Q: What does HSE06 give for a defect pair of arsenic substituting for silicon and boron substituting for silicon (As_Si–B_Si) in α-quartz SiO2 [P3221, trigonal] (charge -1, spin 1/2, about C1 symmetry, nucleus: O with 1 B at 1.49 Å and 1 As at 1.77 Å, 1.77 Å from the atom with the most spin) (remark: this charge is never the stable one)?
A: The net p spin on the atom (in its PAW sphere) is 0.249 electrons.

Task: estimate the HSE06 result for Mg on Si's site next to a vacancy of N in beta-Si3N4 [P63/m] (charge -2, spin 1/2, on the N site with 3 Si at a mean 1.73 Å, about Cs symmetry, nucleus: N with 3 Si at 1.72 to 1.77 Å, 3.59 Å from the atom with the most spin, mean of 2 alike).
Answer: net p spin on the atom (in its PAW sphere) 0.008 electrons

Q: What does HSE06 give for gallium substituting for hafnium (Ga_Hf) in HfZrO4 [Pc, monoclinic] (polar orthorhombic phase, Hf and Zr in alternate (001) planes, charge 0, spin 1/2, about C1 symmetry, nucleus: O with 1 Hf at 2.03 Å, 1 Ga at 2.05 Å and 1 Zr at 2.15 Å, 2.55 Å from the atom with the most spin) (remark: a lower, rearranged state exists)?
A: The net p spin on the atom (in its PAW sphere) is 0.064 electrons.

Task: estimate the HSE06 result for nitrogen at an interstitial site (N_i) in monoclinic HfO2 [P21/c, monoclinic] (charge +2, spin 1/2, about C1 symmetry, nucleus: O with 1 N at 1.35 Å and 3 Hf at 2.21 to 2.43 Å, 1.35 Å from the atom with the most spin).
Answer: net p spin on the atom (in its PAW sphere) 0.103 electrons

Q: What does HSE06 give for a defect pair of silicon substituting for aluminum and hydrogen at an interstitial site (Si_Al–H_i) in α-Al2O3 [R-3c, rhombohedral] (charge +1, spin 1/2, about C1 symmetry, nucleus: O with 4 Al at 1.85 to 2.00 Å and 1 H at 2.03 Å, 2.03 Å from the atom with the most spin) (remark: this charge is never the stable one)?
A: The net p spin on the atom (in its PAW sphere) is 0.045 electrons.

Task: estimate the HSE06 result for a vacancy on the magnesium sublattice (V_Mg) in rock-salt MgO (charge +2, spin 2, about D4h symmetry, nucleus: O with 5 Mg at 2.07 to 2.10 Å, 3.0 Å from the atom with the most spin, mean of 2 alike) (remark: HSE06, which gave the structure, may spread the hole too far).
Answer: net p spin on the atom (in its PAW sphere) 0.194 electrons

Q: What does HSE06 give for Cu on Ti's site in anatase TiO2 [I41/amd] (charge +2, spin 5/2, about Cs symmetry, nucleus: O with 1 Cu at 1.96 Å and 2 Ti at 2.10 to 2.32 Å, 1.96 Å from the atom with the most spin) (remark: a lower, rearranged state exists)?
A: The net p spin on the atom (in its PAW sphere) is 0.826 electrons.

Q: What does HSE06 give for a defect pair of hafnium substituting for indium and a vacancy on the indium sublattice (Hf_In–V_In) in InGaZnO4 [P2/m, monoclinic] (Ga and Zn ordered in rows, charge -1, spin 1/2, on the In site with 6 O at a mean 2.19 Å and the In site with 6 O at a mean 2.19 Å, about C1 symmetry, nucleus: O with 1 Zn at 2.02 Å and 2 In at 2.23 Å, with the most spin)?
A: The net p spin on the atom (in its PAW sphere) is 0.724 electrons.

Task: estimate the HSE06 result for a vacancy on the oxygen sublattice (V_O) in Si2N2O [Cmc21, orthorhombic] (charge -1, spin 1/2, about C1 symmetry, nucleus: N with 3 Si at 1.72 to 1.79 Å, 1.79 Å from the atom with the most spin).
Answer: net p spin on the atom (in its PAW sphere) 0.004 electrons

Task: estimate the HSE06 result for antisite silicon on the hafnium sublattice (Si_Hf) in hafnon (HfSiO4) (charge +2, spin 1, about C1 symmetry, nucleus: O with 1 Si at 1.57 Å and 1 Hf at 2.06 Å, 2.85 Å from the atom with the most spin) (remark: a lower, rearranged state exists).
Answer: net p spin on the atom (in its PAW sphere) 0.082 electrons

Q: What does HSE06 give for nickel substituting for gallium (Ni_Ga) in β-Ga2O3 (charge -1, spin 1, on the Ga site with 6 O at a mean 2.00 Å, about Cs symmetry, nucleus: O with 3 Ga at 1.84 to 2.03 Å and 1 Ni at 2.13 Å, 2.13 Å from the atom with the most spin, mean of 2 alike)?
A: The net p spin on the atom (in its PAW sphere) is 0.029 electrons.

Q: What does HSE06 give for a vacancy of O in alpha-quartz GeO2 [P3121] (charge +1, spin 1/2, about C1 symmetry, nucleus: O with 2 Ge at 1.74 to 1.77 Å, 1.77 Å from the atom with the most spin, the higher in isotropic coupling's size of 2 such) (remark: this charge is never the stable one)?
A: The net p spin on the atom (in its PAW sphere) is 0.057 electrons.